First-principles data

bare W(110) surface, HfCl4 adsorbed on a full inhibitor layer of pentanenitrile (bound by BuCN → C5H8N* + ½ H2; 2.7 per nm²), less one molecule per cell,, 1.48 nm² cell by r²SCAN+rVV10 => shortest distance from the molecule's Cl to the surface's W 2.53 Å, shortest distance from the molecule's Hf to the surface's W 2.84 Å, height of the precursor's Hf above the undisturbed layer's top heavy atom -0.7 Å, net Bader charge of the adsorbed molecule -0.73 e